Simulation summary

## Sc$_2$Pt$_3$Cu$_2$ [C2/m, #12]
r2SCAN results
interband contribution to ε$_2$ at 3 eV: 11
interband contribution to ε$_2$ at 5 eV: 11

## Sr$_2$Pt$_3$Al$_4$Ge [P-4m2, #115]
r2SCAN results
interband contribution to ε$_2$ at 3 eV: 5.7
interband contribution to ε$_2$ at 5 eV: 6.1

## TiNiC [P-62m, #189]
r2SCAN results
interband contribution to ε$_2$ at 0.5 eV: 43
interband contribution to ε$_2$ at 0.75 eV: 41
interband contribution to ε$_2$ at 1 eV: 38
interband contribution to ε$_2$ at 1.25 eV: 28
interband contribution to ε$_2$ at 1.5 eV: 23
interband contribution to ε$_2$ at 2 eV: 18

## InSn$_5$ [P-1, #2]
r2SCAN results
interband contribution to ε$_2$ at 0.5 eV: 87
interband contribution to ε$_2$ at 0.75 eV: 32
interband contribution to ε$_2$ at 1 eV: 26
interband contribution to ε$_2$ at 1.25 eV: 34
interband contribution to ε$_2$ at 1.5 eV: 49
interband contribution to ε$_2$ at 2 eV: 31

## YHfAu$_4$ [P4/mmm, #123]
r2SCAN results
interband contribution to ε$_2$ at 0.5 eV: 16
interband contribution to ε$_2$ at 0.75 eV: 13
interband contribution to ε$_2$ at 1 eV: 15
interband contribution to ε$_2$ at 1.25 eV: 22
interband contribution to ε$_2$ at 1.5 eV: 20
interband contribution to ε$_2$ at 2 eV: 21

## La$_3$Co$_2$ [R-3c, #167]
r2SCAN results
interband contribution to ε$_2$ at 3 eV: 15
interband contribution to ε$_2$ at 5 eV: 4.0

## MoPt$_2$Si$_3$ [Pmc2$_1$, #26]
r2SCAN results
interband contribution to ε$_2$ at 0.5 eV: 20
interband contribution to ε$_2$ at 0.75 eV: 8.8
interband contribution to ε$_2$ at 1 eV: 7.4
interband contribution to ε$_2$ at 1.25 eV: 7.8
interband contribution to ε$_2$ at 1.5 eV: 12
interband contribution to ε$_2$ at 2 eV: 18

## ZrNbAlC [P63mc]
r2SCAN results
interband contribution to ε$_2$ at 0.5 eV: 18
interband contribution to ε$_2$ at 0.75 eV: 27
interband contribution to ε$_2$ at 1 eV: 31
interband contribution to ε$_2$ at 1.25 eV: 24
interband contribution to ε$_2$ at 1.5 eV: 22
interband contribution to ε$_2$ at 2 eV: 16

## B2 MgPd
r2SCAN results
interband contribution to ε$_2$ at 0.5 eV: 13
interband contribution to ε$_2$ at 0.75 eV: 7.4
interband contribution to ε$_2$ at 1 eV: 5.7
interband contribution to ε$_2$ at 1.25 eV: 4.8
interband contribution to ε$_2$ at 1.5 eV: 4.8
interband contribution to ε$_2$ at 2 eV: 7.3

## LaIrGa2Al4 [P4/mmm]
r2SCAN results
interband contribution to ε$_2$ at 0.5 eV: 73
interband contribution to ε$_2$ at 0.75 eV: 48
interband contribution to ε$_2$ at 1 eV: 35
interband contribution to ε$_2$ at 1.25 eV: 24
interband contribution to ε$_2$ at 1.5 eV: 18
interband contribution to ε$_2$ at 2 eV: 16

## Rh3SnB [I4/mcm]
r2SCAN results
interband contribution to ε$_2$ at 0.5 eV: 49
interband contribution to ε$_2$ at 0.75 eV: 29
interband contribution to ε$_2$ at 1 eV: 20
interband contribution to ε$_2$ at 1.25 eV: 19
interband contribution to ε$_2$ at 1.5 eV: 31
interband contribution to ε$_2$ at 2 eV: 22

## Ga2Nb3S6 [R32]
r2SCAN+rVV10 results
interband contribution to ε$_2$ at 0.5 eV: 5.8
interband contribution to ε$_2$ at 0.75 eV: 7.1
interband contribution to ε$_2$ at 1 eV: 0.89
interband contribution to ε$_2$ at 1.25 eV: 0.25
interband contribution to ε$_2$ at 1.5 eV: 0.54
interband contribution to ε$_2$ at 2 eV: 6.0